monoclinic HfO2, selenium on the oxygen site, 3-coordinate O site, mean O–Hf bond length 2.08 Å, spin-only moments 0 μB (charge +4) and 1 μB (charge +3), charge +4 in a higher-lying local minimum | DFT (r2SCAN) (remark: it has rearranged away from the named sites; one charge is never the lowest (negative U); the host also self-traps holes; such barriers missed their lab check, and real ones can be far lower) | classical barrier for hole capture at charge state +3 (configuration-coordinate diagram) 0.11 eV | nonradiative hole capture barrier in the Marcus approximation, charge state +3 before capture 0.08 eV
GaAs, rhenium on the gallium site, μ_tot(q = +1) = 1 μB, μ_tot(q = 0) = 0 μB | DFT (r2SCAN) (remark: such barriers missed their lab check, and real ones can be far lower) | classical e⁻ capture barrier (CCD curve crossing, q_initial = +1) 1.94 eV | Marcus-theory energy barrier to electron capture, initial charge +1 2.27 eV | nonradiative hole capture barrier in the Marcus approximation, charge state 0 before capture 0.02 eV
corundum (Al2O3), calcium on the aluminum site, μ_tot(q = 0) = 1 μB, μ_tot(q = -1) = 0 μB | DFT (r2SCAN) (remark: from an extrapolated curve; such barriers missed their lab check, and real ones can be far lower) | classical barrier for hole capture at charge state -1 (configuration-coordinate diagram) 0.01 eV | nonradiative hole capture barrier in the Marcus approximation, charge state -1 before capture 0.03 eV
4H-SiC, titanium in an interstitial position, μ_tot(q = +4) = 0 μB, μ_tot(q = +3) = 1 μB | hybrid DFT (HSE06) (remark: an unsure charge correction; such barriers missed their lab check, and real ones can be far lower) | classical barrier for hole capture at charge state +3 (configuration-coordinate diagram) 0.04 eV | nonradiative hole capture barrier in the Marcus approximation, charge state +3 before capture 0.04 eV
Si, substitutional manganese impurity, μ_tot(q = 0) = 3 μB, μ_tot(q = -1) = 4 μB | DD-r²SCAN (remark: may be a broken-symmetry spin state; from an extrapolated curve; such barriers missed their lab check, and real ones can be far lower) | classical e⁻ capture barrier (CCD curve crossing, q_initial = 0) 0.45 eV | classical barrier for hole capture at charge state -1 (configuration-coordinate diagram) 0.75 eV
GaN, vacancy–scandium complex (Vac_{N}–Sc_{Ga}), μ_tot(q = +1) = 0 μB, μ_tot(q = 0) = 1 μB | hybrid DFT (HSE06) (remark: such barriers missed their lab check, and real ones can be far lower) | classical e⁻ capture barrier (CCD curve crossing, q_initial = +1) 0.00 eV | Marcus-theory energy barrier to electron capture, initial charge +1 0.00 eV | classical barrier for hole capture at charge state 0 (configuration-coordinate diagram) 1.82 eV | nonradiative hole capture barrier in the Marcus approximation, charge state 0 before capture 1.61 eV
beta-Si3N4 (P63/m), interstitial Rh, net spin 0 μB at charge -1 and 1 μB at charge -2 | HISS (remark: one charge is never the lowest (negative U); such barriers missed their lab check, and real ones can be far lower) | classical e⁻ capture barrier (CCD curve crossing, q_initial = -1) 0.18 eV
monoclinic Ga2O3, carbon on the oxygen site, O site surrounded by 3 Ga atoms averaging 1.87 Å away, m_tot(q = +1) = 1 μB, m_tot(q = 0) = 0 μB | DD-r²SCAN (remark: one charge is never the lowest (negative U); such barriers missed their lab check, and real ones can be far lower) | classical e⁻ capture barrier (CCD curve crossing, q_initial = +1) 0.22 eV | Marcus-theory energy barrier to electron capture, initial charge +1 0.30 eV
rutile TiO2 (P4_2/mnm), silver on the titanium site, total magnetization (μB): 0 for q = -1, 1 for q = -2, metastable minimum for q = -2 | hybrid DFT (HSE06) (remark: the spin is unsure; a lower electronic state was found; depends on the cell's size; such barriers missed their lab check, and real ones can be far lower) | classical e⁻ capture barrier (CCD curve crossing, q_initial = -1) 0.31 eV | Marcus-theory energy barrier to electron capture, initial charge -1 0.33 eV
Si2N2O (Cmc21), vacancy of Si, net spin 0 μB at charge 0 and 1 μB at charge -1, in a metastable form at charge -1 | hybrid DFT (HSE06) (remark: one charge is never the lowest (negative U); such barriers missed their lab check, and real ones can be far lower) | classical e⁻ capture barrier (CCD curve crossing, q_initial = 0) 1.19 eV | Marcus-theory energy barrier to electron capture, initial charge 0 1.09 eV | classical barrier for hole capture at charge state -1 (configuration-coordinate diagram) 1.18 eV | nonradiative hole capture barrier in the Marcus approximation, charge state -1 before capture 0.91 eV
ZnO, hydrogen–vacancy complex (H_{i}–Vac_{O}), total magnetization (μB): 0 for q = +3, 1 for q = +2, metastable minimum for q = +3 | HISS (remark: one charge is never the lowest (negative U); the pair isn't bound at some charges; one vibration describes it poorly; such barriers missed their lab check, and real ones can be far lower) | classical barrier for hole capture at charge state +2 (configuration-coordinate diagram) 0.06 eV
InGaZnO4 (P2/m), Os on Ga's site, with its cations ordered, net spin 2 μB at charge +3 and 1 μB at charge +2 | hybrid DFT (HSE06) (remark: the carrier changes its orbital on the way; from an extrapolated curve; such barriers missed their lab check, and real ones can be far lower) | classical e⁻ capture barrier (CCD curve crossing, q_initial = +3) 0.26 eV
bixbyite In2O3, hydrogen–vacancy complex (H_{i}–Vac_{O}), total magnetization (μB): 1 for q = +2, 0 for q = +1, metastable minimum for q = +1 | hybrid DFT (HSE06) (remark: one charge is never the lowest (negative U); the pair isn't bound at some charges; the host also self-traps holes; such barriers missed their lab check, and real ones can be far lower) | classical barrier for hole capture at charge state +1 (configuration-coordinate diagram) 0.93 eV
α-quartz SiO2 (P3_221), gold in an interstitial position, total magnetization (μB): 1 for q = 0, 0 for q = -1, metastable minimum for q = -1 | DFT (r2SCAN) (remark: one charge is never the lowest (negative U); such barriers missed their lab check, and real ones can be far lower) | classical e⁻ capture barrier (CCD curve crossing, q_initial = 0) 0.38 eV | Marcus-theory energy barrier to electron capture, initial charge 0 0.43 eV | classical barrier for hole capture at charge state -1 (configuration-coordinate diagram) 2.44 eV | nonradiative hole capture barrier in the Marcus approximation, charge state -1 before capture 1.55 eV
monoclinic ZrO2 (P2_1/c), indium on the zirconium site, μ_tot(q = +1) = 2 μB, μ_tot(q = 0) = 1 μB | hybrid DFT (HSE06) (remark: the same atoms are lower as another defect; the host also self-traps holes; from an extrapolated curve; such barriers missed their lab check, and real ones can be far lower) | classical barrier for hole capture at charge state 0 (configuration-coordinate diagram) 0.10 eV | nonradiative hole capture barrier in the Marcus approximation, charge state 0 before capture 0.10 eV
AlN, germanium on the aluminum site, μ_tot(q = 0) = 1 μB, μ_tot(q = -1) = 0 μB | hybrid DFT (HSE06) (remark: one charge is never the lowest (negative U); one vibration describes it poorly; such barriers missed their lab check, and real ones can be far lower) | classical e⁻ capture barrier (CCD curve crossing, q_initial = 0) 0.07 eV | Marcus-theory energy barrier to electron capture, initial charge 0 0.01 eV | nonradiative hole capture barrier in the Marcus approximation, charge state -1 before capture 1.22 eV